* Gd3 Na3 Si4 W1 (No. 156): PBE+U atomic volume 23.2 Å^3/atom
* N6 Nb4 Ta1 V1 (No. 123), pressurized to 5 GPa: MACE-MPA-0 (machine-learned potential) atomic volume 10.6 Å^3/atom
* Br1 F1 N2 Ti2, isolated sheet, strained +1.5% along both in-plane axes: PBEsol (remark: doubtful) lowest zone-centre optic mode frequency (negative when imaginary) -172.5 cm⁻¹
* 1T-HfSe₂ (No. 164), +1.6% strain applied along the [112̄0] axis: PET-MAD-S 1.6+D3(BJ) (machine-learned potential) (remark: without LO-TO splitting) top zone-centre optical mode 224 cm⁻¹
* Se2 Ta1 Te2 W1 (No. 187), ε_biax = +1.5% in the (0001) plane, all other strains zero: PBE+D3(BJ) mean NN distance 2.675 angstrom, shortest Te–X distance (X in the first shell) 2.778 angstrom, maximum first-shell bond length around tellurium 2.778 angstrom
* Sn3SiGe4 (P-43m), -1.2% biaxial strain in the (001) plane: PBEsol atomic volume 26.2 Å^3/atom
* Au1 La1 O2 (No. 187): LDA DOS at E_F 0.297 states/eV per atom, average Fermi velocity 3.238 10⁵ m/s
* Ta3Nb5N8 (P3m1): PET-OMat-S (machine-learned potential) atomic volume 11.0 Å^3/atom
* Ge1 Ni2 Si1 (No. 4), -0.5% isotropic strain within the (001) plane: PBEsol maximum first-shell bond length around silicon 2.896 angstrom, (001) out-of-plane strain 0.758 %
* Sb2Se3 (Pnma), +1% biaxial strain in the (100) plane: LDA (remark: doubtful) conduction-band effective mass 0.30 mₑ; vs experiment: unstrained Sb2Se3 (Pnma): electron mass 2.2 m_e
* Ge1 O7 Sc2 Si1 (No. 8): PBEsol cell parameter a 6.477 angstrom, b-axis lattice constant 8.612 angstrom, c-axis lattice parameter 4.823 angstrom, crystal density 3.824 g cm⁻³, mean NN distance 1.753 angstrom, angle between the a and c axes of the conventional cell 102.4 °
* Au1 Pt1 (No. 187): r2SCAN cell parameter a 2.803 angstrom, c-axis lattice parameter 4.829 angstrom, crystal density 19.81 g cm⁻³, mean NN distance 2.803 angstrom, shortest Au–X distance (X in the first shell) 2.803 angstrom, maximum first-shell bond length around gold 2.907 angstrom